{"compound": "MnAl2Sb2(PO4)6", "space_group": "R-3", "method": "DFT-HSE06", "largest absolute integrated magnetization in any Mn atomic sphere [μ_B]": 4.44}
{"compound": "Bi2IrS4Br", "space_group": "C2/m", "method": "r2SCAN+rVV10", "mdh* [m0]": 0.56, "valence band effective density of states Nv at 300 K [cm^-3]": 1.1e+19, "energy separation between the two highest valence bands [eV]": 0.78}
{"compound": "C6H4Cl3N", "space_group": "P21", "method": "r2SCAN+rVV10", "heat of formation [eV per atom]": -0.14}
{"compound": "SrFeO2Cl", "space_group": "C2/m", "method": "r2SCAN+U", "heat of formation [eV per atom]": -2.37}
{"compound": "Ni15CuSb4", "space_group": "P4/mmm", "method": "DFT-r2SCAN", "Ni-3d N(EF) per eV per Ni atom": 0.56, "Cu-3d N(EF) per eV per Cu atom": 0.13, "Sb-5s N(EF) per eV per Sb atom": 0.017, "Sb-5p N(EF) per eV per Sb atom": 0.31}
{"compound": "CaGaGe", "space_group": "Imm2", "method": "DFT-r2SCAN", "Ge 4p orbital occupancy per atom": 3.4, "mean energy of the filled germanium 4p states measured from the Fermi level [eV]": -3.30}
{"compound": "LiBiBr4", "space_group": "C2/m", "method": "r2SCAN+rVV10", "mdh* [m0]": 2.7, "valence band effective density of states Nv at 300 K [cm^-3]": 1.1e+20, "energy separation between the two highest valence bands [eV]": 0.10}
{"compound": "scheelite-type silver perrhenate", "method": "DFT-r2SCAN", "slope of Eg versus pressure [meV/GPa]": -104, "calculated volume deformation potential of the band gap aV [eV]": 5.00, "calculated change in the smallest direct energy gap per unit volumetric strain [eV]": 4.17, "bulk modulus B [GPa]": 48.1, "measured": "bulk modulus = 31 GPa"}
{"compound": "Mg8Ag2Au", "space_group": "C2/m", "method": "DFT-r2SCAN", "calculated band gap [eV]": 0.00}
{"compound": "C2H6CoO6", "space_group": "P21/c", "method": "r2SCAN+U+rVV10", "b-axis hole mass mh,b [m0]": 24, "hole mass along the a-axis [m0]": 26}
{"compound": "NaAg2Bi3S6", "space_group": "C2/m", "method": "DFT-HSE06", "calculated minimum vertical gap between the valence and conduction bands [eV]": 1.94, "calculated energy gap including spin-orbit interaction [eV]": 0.88, "calculated Eg^dir (with SOC) [eV]": 1.50}
{"compound": "Cs3U2NpSe6", "space_group": "C2/m", "method": "r2SCAN+rVV10", "nearest-neighbour U–Se distance [Å]": 2.96, "nearest-neighbour Np–Se distance [Å]": 2.97, "nearest-neighbour Cs–Se distance [Å]": 3.59}
{"compound": "C8H16N2O2", "space_group": "P21/c", "method": "r2SCAN+rVV10", "N 2p orbital occupancy per atom": 3.6, "centre of gravity of the occupied N 2p states with respect to the top of the valence band [eV]": -6.34}
{"compound": "Cu3SbF12", "space_group": "Im-3m", "method": "DFT-r2SCAN", "Fermi-level DOS including spin-orbit effects [per eV per atom]": 0.37}
{"compound": "Li2(OH)Cl", "space_group": "Pnma", "method": "DFT-r2SCAN", "heat of formation [eV per atom]": -1.82}
{"compound": "ZrNiPt6", "space_group": "C2/m", "method": "DFT-r2SCAN", "average Bader volume of Zr [Å3]": 11.2, "average Bader volume of Ni [Å3]": 10.5, "average Bader volume of Pt [Å3]": 16.9}
{"compound": "TlAgOsCl6", "space_group": "C2", "method": "r2SCAN+rVV10", "mean atomic volume [A^3/atom]": 26.9}
{"compound": "Sc4V2Sn3C3", "space_group": "C2/c", "method": "DFT-r2SCAN", "heat of formation [eV per atom]": -0.66}
{"compound": "C3H6F3O3SSe2", "space_group": "P-1", "method": "r2SCAN+rVV10", "electron density-of-states effective mass [m0]": 2.2, "conduction band effective density of states Nc at 300 K [cm^-3]": 8.4e+19, "ΔE to next CB [eV]": 2.07, "effective mass (holes) [m0]": 2.2, "mdh* [m0]": 5.5, "valence band effective density of states Nv at 300 K [cm^-3]": 3.2e+20}
{"compound": "Ba2GeSbSe5", "space_group": "Cmc21", "method": "r2SCAN+rVV10", "electric field gradient Vzz at Ge [×10²¹ V/m²]": -6.04, "germanium electric field gradient (EFG) asymmetry parameter": 0.66, "magnitude of the Ge quadrupole coupling constant [MHz]": 28.6, "highest nuclear quadrupole resonance frequency of germanium [MHz]": 4.60, "electric field gradient Vzz at Sb [×10²¹ V/m²]": -16.0, "antimony electric field gradient (EFG) asymmetry parameter": 0.31}
{"compound": "Rb4Ce3ScTe8", "space_group": "R-3m", "method": "r2SCAN+rVV10", "heat of formation [eV per atom]": -1.60}
{"compound": "Co5Pt4", "space_group": "I4/mmm", "method": "DFT-r2SCAN", "D(EF) [per eV per atom]": 0.56}
{"compound": "RaMg2H6", "space_group": "P4/mmm", "method": "DFT-r2SCAN", "hull distance [meV atom⁻¹]": 53, "E_coh [eV per atom]": 2.45, "calculated density [g/cm3]": 3.57, "formation enthalpy with spin-orbit coupling [eV per atom]": -0.350}
{"compound": "VPN3", "space_group": "Amm2", "method": "DFT-r2SCAN", "net magnetization [μ_B/atom]": 0.18}
{"compound": "Y4Rh2IrCu", "space_group": "P4/mmm", "method": "DFT-r2SCAN", "elastic modulus c11 [GPa]": 159, "elastic modulus c12 [GPa]": 79.8, "elastic modulus c13 [GPa]": 88.7, "elastic modulus c33 [GPa]": 148, "elastic modulus c44 [GPa]": 39.9, "elastic modulus c66 [GPa]": 24.6}
{"compound": "SrPtZn2", "space_group": "R3m", "method": "DFT-r2SCAN", "Fermi-level DOS including spin-orbit effects [per eV per atom]": 0.45}
{"compound": "MnSn2Br6", "space_group": "C2/m", "method": "r2SCAN+U+rVV10 shifted to the HSE06 gap", "long-wavelength refractive index": 2.27, "high-frequency dielectric constant": 5.14, "589 nm refractive index": 2.39, "long-wavelength birefringence": 0.067, "Δn(589 nm)": 0.078, "Abbe number": 13}
{"compound": "HfBi", "space_group": "P213", "method": "DFT-r2SCAN", "D(EF) [per eV per atom]": 0.42}
{"compound": "Ba2CuZnSn2", "space_group": "P-6m2", "method": "DFT-r2SCAN", "luminous transmittance T_lum for a 10 nm thin film [%]": 57, "width of the hyperbolic region [eV]": 0.13, "average interband ε₂ between 800 and 2500 nm": 21}
{"compound": "NbPd2Zn", "space_group": "P4/mmm", "method": "DFT-r2SCAN", "L* value": 80, "a* (CIELAB colour)": -1, "yellowness (b*)": 9, "C* value in CIELAB color space": 9}
{"compound": "SrZn2GaSi", "space_group": "Imm2", "method": "DFT-r2SCAN", "unscreened intraband plasma energy [eV]": 4.62, "minimum Drude plasma frequency over polarization directions [eV]": 2.65, "energy of the lowest-lying plasmon [eV]": 13.11, "solar absorptivity of the opaque material [%]": 44, "luminous transmittance T_lum for a 10 nm thin film [%]": 17, "width of the hyperbolic region [eV]": 0.48}
{"compound": "LaCuSi", "space_group": "P63/mmc", "method": "DFT-r2SCAN", "intensity reflection coefficient at 450 nm [%]": 41, "intensity reflection coefficient at 550 nm [%]": 40, "intensity reflection coefficient at 633 nm [%]": 44, "intensity reflection coefficient at 650 nm [%]": 44}